TiMoRu2 (space group P4/mmm, #123) by DFT-PBE (remark: doubtful: it includes the strain energy of another functional's geometry) -> enthalpy of formation -0.25 eV per atom
Ni2SiAs (space group Pmn21) by DFT-PBE -> enthalpy of formation -0.35 eV per atom
Ga4AlSb5 (space group I-4, #82) by MACE-MPA-0 (machine-learned potential) -> enthalpy of formation -0.17 eV per atom
NiSBr (space group Pmmn) by rev-vdW-DF2 -> enthalpy of formation -0.52 eV per atom
SnSi3O8 (space group C2/m, #12) by DFT-PBE -> enthalpy of formation -2.26 eV per atom
IrRh2NiAl4 (space group Pmm2, #25) by DFT (r2SCAN) (remark: doubtful: it includes the strain energy of another functional's geometry) -> enthalpy of formation -1.00 eV per atom
CdIn (space group Cmmm, #65) by rev-vdW-DF2 -> enthalpy of formation 0.03 eV per atom
Hf2ZrC2N (space group I4mm, #107) by DFT-PBE -> enthalpy of formation -1.28 eV per atom